HSE06 hybrid DFT predicts that Dy₂Te₄O₁₁ (#15) has a density of 6.74 g/cm³ and an energy above competing phases of -3 meV/atom.
r2SCAN+rVV10 gives hexagonal BaAl2O4 (P63) a density of 4.12 g/cm³, an energy above competing phases of -16 meV/atom and a cohesive energy of 6.38 eV/atom.